[r²SCAN] trigonal IrCuAsO₆ (P-31c) (remark: has imaginary modes; may be too low, without LO-TO splitting): highest phonon frequency = 683 cm-1
[r²SCAN] KNaNbOF5 (Pna21), at 300 K: frequency below which heat is carried in 100 nm grains (50%) = 39 cm-1, frequency below which heat is carried in 100 nm grains (90%) = 128 cm-1